First-principles data

Q: What does EAM (force field) give for NiAu2(1 1 0) surface (space group I4/mmm) (8.0-Å-thick slab)?
A: The surface formation energy is 1.21 J m⁻².

Task: estimate the EAM (force field) result for β-TiCu4(1 0 0) surface (8.9-Å-thick slab).
Answer: surface formation energy 1.62 J m⁻²